Calculated properties

α-cristobalite SiO2(101) with 4.9 single silanols per nm², reaction In-O-H* + GaMe3 → In-O-GaMe2* + CH4 (next cycle's ligand exchange; following O-H* + InMe3 → O-InMe2* + CH4 and then O-InMe2* + H2O → O-InMe(OH)* + CH4 and then O-InMe(OH)* + H2O → O-In(OH)2* + CH4; the grafted In is bonded to one O and one OH of the surface), 1.63 nm² cell / HSE06-D3(BJ)//r²SCAN+rVV10 (remark: the starting surface has a lower form) / computed energy gap of the unreacted thin slab including surface states: 6.17 eV / vacuum-referenced highest occupied level of the unreacted slab: -8.52 eV / slab LUMO energy relative to vacuum before the reaction step: -2.35 eV / computed E_LUMO − E_HOMO of the thin slab after the step (surface states counted, any volatile product removed): 4.55 eV / ε_HOMO of the product slab relative to the vacuum level after removal of any volatile product: -6.70 eV / lowest unoccupied eigenvalue of the final-state slab (E_vac = 0, any gas-phase product removed): -2.15 eV
bare (100)-oriented copper surface, F atom (bonded to 2 Cu of the surface; one of 2 alike) of reacted F2 (split into 2 × F (on Cu)), adsorption density 0.99 nm⁻² / RPBE ΔSCF on r²SCAN+rVV10 geometries (remark: its lab check passed, but had no case like this; other products may be lower) / F 1s binding energy (referenced to the Fermi level, calibrated to one measured line): 682.83 eV
amorphous In-Ga oxide (In:Ga = 1:5), O atom (bonded to 1 In and 2 Ga; 3.00 Å from the defect) at interstitial H (charge +1; as a hydroxyl; nearest metals Ga at 2.5 Å, Ga at 2.6 Å, In at 2.8 Å, Ga at 2.8 Å and Ga at 2.8 Å) / DFT (r2SCAN) (remark: not checked against measurements; a learned potential made the glass; includes a lasting rearrangement of the glass; without the cell's charged background, about 0.2 eV higher per unit of positive charge; with the core hole its sign may differ) / O 1s binding energy shift in the initial-state approximation, relative to the O mean in the pristine film: 0.20 eV / change in the atom's initial-state O 1s binding energy on introducing the defect: -0.07 eV
baddeleyite-type hafnium oxide, Ca–vacancy complex (Ca_Hf–V_O), charge +1, spin 1/2, on the O site with 3 Hf at a mean 2.08 Å, about C1 symmetry, nucleus: Ca with 6 O at 2.20 to 2.32 Å, part of the defect, 2.26 Å from the atom with the most spin / DD-PBE0 on HSE06 geometries (remark: this charge is never the stable one; the isotropic part lacks core polarization) / ⁴³Ca Fermi contact coupling: 2.27 MHz / anisotropic ⁴³Ca hyperfine constant b (A∥ = a + 2b): -0.65 MHz
4H-silicon carbide, Al-for-C substitution (Al_C), Al_C(h) in 4H, charge state +3, 2 unpaired e⁻, off-center relaxation into an interstitial–vacancy-pair-like geometry / r²SCAN + T-matrix (remark: not checked against measurements; the defect's scattering is probably a little low; a charged defect's resonance can depend on the cell's size; leaves out scattering by the defect's spin or reorientation) / minimum resonant phonon-scattering frequency, sharp or broad, from the phase shifts δ(ω): 5.1 THz
Ge(111) covered by 1 ML H (one per top Ge atom), etch step (*Ge)3Ge(NH2) + HCl(g) → (*Ge)2GeCl(NH2) + *GeH (HCl breaking the Ge-Ge back bond), cell area 1.25 nm² / ωB97M-V//r²SCAN+rVV10 (remark: not checked against measurements; a proton is already shared or passed in the adsorbed state) / E_ads of the reactant prior to reaction (more negative = stronger binding): -0.63 eV
HCHO* → HCO* + H* on Rh(111) precovered with 9.9 CO/nm², A = 1.01 nm² / optB88-vdW//rev-vdW-DF2 (remark: not checked against measurements) / ΔE_rxn (species adsorbed separately): -0.15 eV
monoclinic zirconia (P21/c), Ga–vacancy complex (Ga_Zr–V_O), charge -2, spin 1/2, on the O site with 3 Zr at a mean 2.09 Å, about C1 symmetry, nucleus: Zr with 7 O at 2.05 to 2.28 Å, 3.38 Å from the atom with the most spin / r²SCAN on HSE06 geometries / integrated spin magnetization in the atom's Voronoi volume: 0.052 electrons
gas-phase dissociation Te(NEt2)(OH)⁺ → Te(OH)⁺ + NEt2 / ωB97M-V//ωB97X-D3(BJ) (remark: not checked against measurements; the ion is at best metastable) / dissociation energy D_0: 3.18 eV
amorphous In-Ga-Zn oxide (In:Ga:Zn = 3:2:1), Ga atom (bonded to 5 O; 2.44 Å from the defect) at interstitial H (charge -1; as a hydroxyl; nearest metals Ga at 2.4 Å, In at 2.8 Å, Zn at 2.9 Å, Zn at 3.0 Å and Ga at 3.6 Å) / LAK on r²SCAN geometries (remark: such values missed their lab check; a learned potential made the glass; it may ionize in a larger cell; metals trap two of the electrons, and in HSE06 such forms are almost never as stable as charge +1; includes a lasting rearrangement of the glass) / C_Q(⁷¹Ga): 18.3 MHz
Cr at the Σ11 (113) symmetric tilt grain boundary about [1-10] in bcc Mo, one solute per 0.99 nm² of boundary area / RPBE (remark: the same calculation in r2SCAN missed its lab check) / minimum segregation energy over all sites, relative to a substitutional site in bulk Mo (negative if bound): -0.71 eV
TaN (tantalum nitride) (P-6m2), freestanding [0001]-oriented nanowire, 1.34 nm in diameter,, modeled as a periodic Ta19N19 cell of 38 atoms / PBEsol on rescaled r²SCAN geometries (remark: not checked against measurements) / energy ΔE above the bulk crystalline phase (T = 0 K): 0.663 eV per atom / excess energy per unit nominal surface area at 0 K: 3.34 J/m^2
amorphous Ga2O3, O atom (bonded to 3 Ga; to 2 Ga without the defect; 3.78 Å from the defect) at an O vacancy (charge +2; the missing O was bonded to 3 Ga; nearest metals Ga at 2.3 Å, Ga at 2.3 Å, Ga at 2.5 Å, Ga at 3.1 Å and Ga at 3.1 Å) / DFT (r2SCAN) (remark: such values missed their lab check; a learned potential made the glass) / ¹⁷O quadrupolar coupling constant C_Q: 5.12 MHz / electric-field-gradient (EFG) asymmetry η: 0.86
amorphous mixed oxide of indium, gallium and zinc in the atomic proportions 2:3:1, In atom (bonded to 5 O; to 6 O without the defect; 3.16 Å from the defect) at interstitial H (charge -1; as a hydroxyl; nearest metals In at 2.6 Å, In at 2.7 Å, In at 2.7 Å, In at 2.8 Å and In at 2.9 Å) / DFT (r2SCAN) (remark: such values missed their lab check, which had only other elements; a learned potential made the glass; it may ionize in a larger cell; metals trap two of the electrons, and in HSE06 such forms are almost never as stable as charge +1; includes a lasting rearrangement of the glass; the sign means little, as η is near 1) / ¹¹⁵In nuclear quadrupole coupling constant (C_Q): 179 MHz / electric-field-gradient (EFG) asymmetry η: 0.95
HCHO* → HCO* + H* on Ru(0001) precovered with 5.9 C2H5/nm², A = 1.02 nm² / rev-vdW-DF2 (remark: this method missed its lab check on clean surfaces' barriers) / ETS − EIS, with the adsorbed reactant as initial state: 0.19 eV / ETS(covered) − ETS(clean), both relative to the gas phase: 0.63 eV
TiAlN2 (I41/amd), Cd-for-Ti substitution (Cd_Ti), alloy with ordered site occupancies / PBEsol on r²SCAN geometries (remark: not checked against measurements) / solution energy of Cd relative to bulk Cd and bulk Ti: 5.86 eV
Hf0.5Zr0.5O2 (Pca2₁), +1% biaxially strained (101) film, disorder represented by a single Hf16Zr16O64 SQS, concerted polarization flip, polar and spacer layers exchanging roles / DFT (PBEsol) (remark: not checked against measurements; another path to the same state is lower) / ΔEsw (switching barrier): 81.0 meV per formula unit
wurtzite-structure GaN containing 8.33 at.% zinc and 8.33 at.% germanium relative to total cations, zero external stress, single Ga40Zn4Ge4N48 SQS cell, concerted ferroelectric switching via layered hexagonal geometry / DFT (r2SCAN) (remark: not checked against measurements) / ΔEsw (switching barrier): 461.2 meV per formula unit / energy difference between the reversed and initial states at fixed dopant positions: 1.0 meV per formula unit / Psp (half the switching charge along c): 133.5 μC/cm2
ScF3(100) (5-fold-coordinated site), reaction Sc(OiPr)* + F* + iPrOH(g) → Sc(OiPr)2* + HF(g) at a top Sc atom (originally bonded to 5 F), cell area 1.62 nm² / RPBE//r²SCAN+rVV10 (remark: not checked against measurements; a state may be metastable; includes a rearrangement of the surface) / ΔE_uptake of the ligand: 1.26 eV
gas-phase conversion of TaF3I2 to TaF2I3 via protonolysis by HI with release of HF / ωB97X-D3(BJ) / length of the reacting Ta–F bond in the first reactant: 1.88 angstrom / Ta–F Mayer bond order in the first reactant (reacting bond): 1.06 / Hirshfeld charge of Ta in the first reactant: 0.70 e / H–I interatomic distance for the bond undergoing reaction in the second reactant: 1.61 angstrom / Mayer's bond order for the reacting hydrogen-iodine bond in the second-listed reactant: 0.99
amorphous mixed oxide of indium, gallium and zinc in the atomic proportions 4:1:1, O atom (bonded to 3 In and 1 Zn; 3.07 Å from the defect) at interstitial H (charge -1; as H on metal; nearest metals Zn at 1.7 Å, In at 1.9 Å, In at 3.1 Å, Zn at 3.2 Å and In at 3.2 Å) / DFT (r2SCAN) (remark: such values missed their lab check; a learned potential made the glass; usually not the lowest form at this charge) / ¹⁷O quadrupolar coupling constant C_Q: -2.86 MHz / electric-field-gradient (EFG) asymmetry η: 0.32
rock-salt magnesium oxide, interstitial Co (Co_i) diffusion, path: the lowest for long-range travel, charge +1 / DFT (PBEsol) (remark: a rival form or path lies close; the supercell may bias an open shell's anisotropy; not checked against measurements) / dE_m/dε for in-plane biaxial strain, (001) plane (ε > 0 in tension, min. over orientations): -201 meV/% / maximum ∂Em/∂ε_biax over orientations, (001) plane, tensile strain positive: 90 meV/% / lower limit over orientations of the slope of hopping barrier versus tensile strain, uniaxial loading along [110]: -141 meV/% / upper limit over orientations of the slope of hopping barrier versus tensile strain, uniaxial loading along [110]: 68 meV/%
bismuth-doped Si3Ge (P-4m2) containing 1.9×10²⁰ cm⁻³ of substitutional Bi_Si (0.521% of that sublattice), ordered alloy, charge-neutral dopants repeated periodically, Si_2Ge_2-coordinated site, cell at the pristine-host r2SCAN lattice, site symmetry mm2 (C2v), spin-orbit omitted / DFT (r2SCAN) (remark: not checked against measurements; another form is close in energy, and other methods may prefer it; the sampled k-points may miss some valleys) / Fermi level relative to the conduction band minimum of the undoped host at the same electron concentration with a jellium background: 0.225 eV
activated complex through which IrCl3 and SiH2I2 exchange ligands in the gas phase to form IrCl2I and SiH2ClI, on the triplet surface / ωB97X-D3(BJ) / Si-Cl distance (forming bond): 2.32 angstrom / Mayer bond order of the developing silicon–chlorine bond: 0.68
diamond cubic Si (Fd-3m), Pt on Si's site next to interstitial O, in its lowest form at each charge / DFT (r2SCAN) / lowest of the three principal elastic dipole components, charge +1, Fermi level pinned to the VBM (positive = lattice dilation): -0.3 eV / intermediate principal double-force moment of the defect (elastic dipole, positive = expansive), charge +1, Fermi level at the top of the valence band: 1.6 eV / largest principal value of the elastic dipole tensor in charge state +1 with the Fermi level at the VBM (positive for lattice expansion): 18.5 eV
alpha-alumina, Ca–La complex (Ca_Al–La_Al), charge 0, spin 1/2, about C1 symmetry, nucleus: O with 3 Al at 1.86 to 1.96 Å and 1 Ca at 2.47 Å, with the most spin / DD-PBE0 on HSE06 geometries / ¹⁷O isotropic hyperfine coupling constant: -68.6 MHz / anisotropic part b of the ¹⁷O hyperfine interaction (A∥ = a_iso + 2b): -82.1 MHz / ¹⁷O quadrupole coupling constant: -7.65 MHz / integrated spin magnetization in the atom's Voronoi volume: 0.498 electrons
the reactant complex of the gas-phase addition Nb((CH3)3CN)(N(CH3)2)3 + N2H4 → Nb((CH3)3CNH)(N(CH3)2)3(NH2NH), singlet / ωB97X-D3(BJ) / S − S(separated reactants) at 298 K and 1 bar: -162.3 J/(mol K) / Hirshfeld charge of the first reactant fragment: -0.15 e
C (Fd-3m), O on C's site next to O on C's site, charge +1, spin 1/2, about Cs symmetry, nucleus: C with 4 C at 1.53 to 1.55 Å, 2.33 Å from the atom with the most spin, mean of 2 alike / DD-PBE0 on HSE06 geometries / A_iso(¹³C): 42.7 MHz / axial component b of the carbon-13 hyperfine tensor (A∥ = a + 2b): 4.30 MHz / integrated spin magnetization in the atom's Voronoi volume: 0.038 electrons
hydrogenated amorphous silicon carbide (a-SiC:H, 42 at.% H, Si40C44H60 cell), one CH4 molecule, at one cell's bottleneck, in a ring of 9 Si and 9 C atoms, centred 1.29 Å from the nearest atom of the undisturbed glass, closest contact H to H 1.69 Å, at the transition state / r²SCAN+rVV10 (remark: the glass is a bond-switching model) / highest harmonic vibrational wavenumber of the guest in the rigid glass: 3260 cm⁻¹ / 2nd highest harmonic frequency from the guest-only partial Hessian: 3200 cm⁻¹ / 3rd largest harmonic wavenumber of the guest species with the host immobilized: 3180 cm⁻¹ / 4th highest harmonic vibrational wavenumber of the guest in the rigid glass: 3040 cm⁻¹ / 5th highest harmonic vibrational wavenumber of the guest in the rigid glass: 1560 cm⁻¹ / 6th highest harmonic vibrational wavenumber of the guest in the rigid glass: 1540 cm⁻¹
gas-phase abstraction Sc(acac)3 + CH3 → Sc(CH3C(O)CHC(CH2)O)(acac)2 + CH4, acac: acetylacetonate / transition-state theory with Eckart tunneling on PBE0-D3(BJ)//ωB97X-D3(BJ) (remark: not checked against measurements) / log10 of the high-pressure-limit rate constant (cm³ molecule⁻¹ s⁻¹) at 100 °C: -15.7 / log10 of the high-pressure-limit rate constant (cm³ molecule⁻¹ s⁻¹) at 200 °C: -15.3 / log10 of the high-pressure-limit rate constant (cm³ molecule⁻¹ s⁻¹) at 300 °C: -14.9 / log10 of the high-pressure-limit rate constant (cm³ molecule⁻¹ s⁻¹) at 400 °C: -14.6
interstitial O in loosely packed, low-density amorphous InGaZnO4 (4.75 g/cm³), EF − E_CBM = 0, Δμ = 0 with respect to ½O2 / DD-PBE0 (remark: a learned potential made the glass; not checked against measurements, and a related check on crystals missed) / standard deviation of the defect formation energy across sites (q = -2): 0.38 eV
aqueous-phase Si–N bond cleavage by H2O, assisted by H3PO4, at the SiF2-NH linkage of the ring SiF2NH(SiH2NH) (cluster model of silicon nitride), associative pathway, 3 additional explicit waters, etchant concentration 1 mol/L / LC-ωPBE-D3(BJ)/SMD//B3LYP-D4 (remark: this method missed its lab check) / free energy of the product complex with respect to the isolated reactants at 25 °C: -107.7 kJ/mol